DFT results

* amorphous ternary oxide containing indium and gallium in a mole ratio of 3 to 1, O atom (bonded to 2 In and 1 Ga; 3.75 Å from the defect) at interstitial H (charge -1; as a hydroxyl; nearest metals In at 2.6 Å, Ga at 2.8 Å, Ga at 2.8 Å, In at 2.9 Å and Ga at 3.0 Å): DFT (r2SCAN) (remark: not checked against measurements; a learned potential made the glass; it may ionize in a larger cell; metals trap two of the electrons, and in HSE06 such forms are almost never as stable as charge +1; without the cell's charged background, about 0.2 eV higher per unit of positive charge; with the core hole its sign may differ) initial-state chemical shift of the O 1s binding energy from its mean in the defect-free film -0.12 eV, initial-state chemical shift of the O 1s XPS binding energy from the same atom's defect-free value -0.04 eV
* bare amorphous InGaZnO4, N atom (bonded to 2 C and Zr) of intact adsorbed ZrCp(NMe2)3, coverage 0.86 per nm²: r2SCAN ΔSCF on r2SCAN+rVV10 geometries (remark: its lab check passed, but had no case like this; one small patch, and a learned potential made the glass; at best metastable, as a reacted form is lower) E$_{B}$(N 1s) (adsorbate-free surface E$_{vac}$ = 0, calibrated to one experimental line) 403.31 eV
* wurtzite AlN with Mg on 25% of the cation sites and Ta on 12.5% of the cation sites, (0001) film at 0% biaxial strain, one quasi-random Al30Mg12Ta6N48 cell, single domain: r2SCAN+rVV10 (remark: not checked against measurements) piezoelectric coefficient e$_{33}$ 2.05 C/m2, piezoelectric coefficient e$_{31}$ -0.56 C/m2, piezoelectric coefficient e$_{15}$ -0.27 C/m2, thin-film piezoelectric stress constant e31,f (clamped) -1.55 C/m2
* gaseous NbOBr2⁺, singlet, cation of: dibromooxoniobium: ωB97X-D3(BJ) ZPE 0.145 eV
* interstitial oxygen near the interface between amorphous SiO$_{2}$ and the underlying amorphous InGaZnO$_{4}$, site in a-InGaZnO$_{4}$ at 1.1 Å from interface no. 2, bound to 3 In in the +2 state and to 1 Ga plus 2 Zn in the -2 state: TASK (remark: one site in one model; the glass itself may hold the carrier; the defect moves or rebonds away from this site; not converged with the cell's size; the same calculation in HSE06 missed its lab check) thermodynamic transition level ε(+2/+1) relative to the valence band maximum of amorphous InGaZnO$_{4}$ 0.05 eV, thermodynamic transition level ε(0/-2) relative to the valence band maximum of amorphous InGaZnO$_{4}$ 0.81 eV
* the gas-phase dissociative electron attachment e⁻ + AuI → Au⁻ + I: ωB97M-V//ωB97X-D3(BJ) (remark: not checked against measurements; includes a large, rough spin-orbit shift) 0 K thermochemical limit for the reaction 0.37 eV
* gas-phase dissociation iPrNH2⁺ → CH3CH(CH2)NH2 + H⁺, parent molecule: isopropylamine: ωB97M-V//ωB97X-D3(BJ) (remark: not checked against measurements) energy change on dissociation at 0 K 9.16 eV
* t-HfO$_{2}$ (100) slab in vacuum (P42/nmc, 8 cation layers), 5 adsorbed H$_{2}$O per face per 37 Å² surface unit cell, indices based on a 3.6 × 3.6 × 5.2 Å unit cell: r2SCAN+rVV10 (remark: not checked against measurements; it may have no barrier to the lower form; only metastable) layer-averaged bond length for cation layer 1 (layer 1 outermost, both faces averaged) 2.126 angstrom, layer-averaged bond length for cation layer 2 (layer 1 outermost, both faces averaged) 2.153 angstrom, layer-averaged bond length for cation layer 3 (layer 1 outermost, both faces averaged) 2.158 angstrom, layer-averaged bond length for cation layer 4 (layer 1 outermost, both faces averaged) 2.147 angstrom
* fragmentation of surface-bound SiHN(C(CH$_{3}$)(NCH$_{3}$))(CH$_{3}$) into SiH and N,N'-dimethylacetamidinate (Me-amd) adsorbates on IrSi(011) with silicon termination (lattice constants b < a < c), Me-amd: N,N'-dimethylacetamidinate: optB88-vdW//rev-vdW-DF2 (remark: not checked against measurements) energy of reaction with all species adsorbed separately 0.44 eV
* an isolated pair of neutral N and Ti atoms, lowest electronic state found: scalar-relativistic r2SCAN excitation energy from the lowest to the next electron configuration found at 1.2 Å 0.94 eV, excitation energy from the lowest to the next electron configuration found at 1.3 Å 0.90 eV, excitation energy from the lowest to the next electron configuration found at 1.4 Å 0.78 eV
* wurtzite GaN, substitutional iron on the gallium site neighboring interstitial nitrogen, charge -1, Cs symmetry, local vibrational mode: the highest of 3, mainly a stretch of N-N: DFT (r2SCAN) change in harmonic vibrational frequency on ¹⁵N labelling of the ¹⁴N atom of the defect -18.5 cm^-1, ¹⁴N → ¹⁵N isotope shift of the harmonic frequency for an N atom 1.40 Å from the defect N atom -18.3 cm^-1
* oxygen vacancy in TaN(001)/a-SiO$_{2}$/TaN(001) stack with 4.0 extra O atoms per nm², within the amorphous SiO$_{2}$ layer, d = 3.9 Å from the electrode's outermost plane, interface 2, 2 Si neighbours, 8.0×10¹³ cm^-2: DFT (r2SCAN) (remark: one site in one model) shortest Si···Si distance across the vacancy site 2.31 angstrom
* reaction HfBr$_{3}$(g) → HfBr$_{2}$(g) + Br(g): B2GP-PLYP-D3(BJ)//ωB97X-D3(BJ) (remark: not checked against measurements) bond dissociation energy at 0 K 4.56 eV
* S on Mo's site in free-standing monolayer 2H-MoS2: r2SCAN+rVV10 (remark: not checked against measurements) formation energy when neutral (from α-S and bcc Mo) 6.52 eV, neutral defect formation energy (Mo-rich) 7.91 eV, neutral defect formation energy (S-rich) 3.75 eV
* amorphous In-Ga-Zn oxide (In:Ga:Zn = 10:1:1), O atom (neighbours In at 2.04 Å (which has 5 O), In at 2.08 Å (6 O), In at 2.09 Å (5 O)), defect-free, quenched sample 4: DFT (r2SCAN) (remark: not checked against measurements; a learned potential made the glass) initial-state chemical shift of the O 1s binding energy from its mean in the defect-free film -0.35 eV
* Si-I, aluminum at a substitutional site neighboring a hydrogen interstitial defect, charge state 0, Cs symmetry: DFT (r2SCAN) length of the H–Si bond at the defect center in a supercell of 64 lattice sites with single-k-point sampling 1.524 angstrom, length of the Al–H bond at the defect center in a supercell of 64 lattice sites with single-k-point sampling 1.689 angstrom, total spin moment m$_{spin}$ 0 μ_B
* clean TiN (100) facet, reaction RuCp2 → C10H9Ru* + H* (by C-H scission, on the surface's metal atoms; RuCp2 = bis(cyclopentadienyl)ruthenium) at a full inhibitor layer of pyridine (bound by pyridine → C5H4N* + ½ H2; 4.5 per nm²), less one molecule per cell,, simulation cell cross-section 1.78 nm²: rev-vdW-DF2//r2SCAN+rVV10 (remark: not checked against measurements; other bonds change too; the inhibitors move aside, over an unknown barrier) ΔE$_{r}$ for forming the adsorbed products from the non-interacting reactants 1.58 eV
* zinc-blende GeSi, substitutional nitrogen on the germanium site, ordered structural model, 1×10²⁰ neutral defects per cm³, each with 1 unpaired electron, nitrogen displaced from the site on relaxation: r2SCAN + T-matrix and Boltzmann transport (remark: this method missed its lab check; leaves out scattering by the defect's spin or reorientation; the real, disordered material conducts heat much less well) average mass-only phonon-defect scattering rate at 0.5 THz 0.0062 ns⁻¹, average mass-only phonon-defect scattering rate at 1 THz 0.098 ns⁻¹, average mass-only phonon-defect scattering rate at 1.5 THz 0.50 ns⁻¹, average mass-only phonon-defect scattering rate at 2 THz 1.7 ns⁻¹, average mass-only phonon-defect scattering rate at 3 THz 14 ns⁻¹, average mass-only phonon-defect scattering rate at 4 THz 55 ns⁻¹
* the aqueous cleavage of the Ga-N bond of Ga(OH)2(H2O)-NHGa(OH)2(H2O) (a cluster model of GaN) by HCl, 3 further explicit waters, etchant at 1 mol/L, its parts already together, a path on which the metal first binds the new group: r2SCAN-D4/SMD//B3LYP-D4 (remark: this method missed its lab check; the change with temperature is unreliable; the metal has fewer neighbors than in many solids, so may react far more easily than its film; the metal may hold too few waters; ωB97M-V's barriers on metals are below measured ones; forms with a further bridge, which can be much lower, were left out) log10 k (Eyring, per bond, k in s⁻¹, 80 °C, 1 M preassociated etchant) 4.8
* gas-phase reaction SiCl3CH3 → CH3 + SiCl3: optB88-vdW//PBE0-D3(BJ) (remark: not checked against measurements) enthalpy of reaction at 298 K 364.6 kJ/mol
* sapphire (Al$_{2}$O$_{3}$), substitutional silicon on the aluminum site, charge 0, spin 1/2, about C3 symmetry, nucleus: Al with 6 O at 1.80 to 1.98 Å, 3.7 Å from the atom with the most spin, mean of 3 alike: PBEsol on HSE06 geometries (remark: this charge is never the stable one; the isotropic part lacks core polarization) ²⁷Al Fermi contact coupling A$_{iso}$ 17.7 MHz, ²⁷Al anisotropic hyperfine constant b (A∥ = a + 2b) 0.84 MHz
* the reaction MoCp2Cl* + Al(CH3)3Cl* → Mo(CH3)Cp2Cl* + Al(CH3)2Cl* on Mo(110): harmonic transition-state theory on r2SCAN+rVV10//rev-vdW-DF2 (remark: the same calculation in rev-vdW-DF2 missed its lab check on barriers; close to its periodic image, so may depend on the cell's size; the barrier may be far too high, as the path may not begin at the reactant's lowest pose; only an estimate, as no saddle converged) base-10 logarithm of the per-site reverse rate constant in s⁻¹ at 300 °C and unit coverages -16.3
* wurtzite-type AlN with gadolinium substituted on 16.7% of the cation sites, zero pressure, single Al$_{40}$Gd$_{8}$N$_{48}$ SQS realization, uniform (no nucleation or domain walls) switching through the layered hexagonal structure: HSE06 on r2SCAN+rVV10 geometries (remark: not checked against measurements) energy barrier for polarization reversal 260.8 meV per formula unit
* amorphous ternary oxide containing gallium and zinc in a mole ratio of 2 to 1, Zn atom (neighbours O at 1.93, 1.99 and 2.09 Å; H at 1.72 Å; nearest metal Zn at 2.71 Å; 1.72 Å from the defect) at interstitial H (charge -1; as H on metal; nearest metals Zn at 1.7 Å, Zn at 1.8 Å, Zn at 1.9 Å, Ga at 3.1 Å and Ga at 3.5 Å): HSE06 on r2SCAN geometries (remark: such values missed their lab check; a learned potential made the glass; usually not the lowest form at this charge; includes a lasting rearrangement of the glass) ⁶⁷Zn NMR quadrupolar coupling parameter C_Q -16.3 MHz, η$_{Q}$ 0.61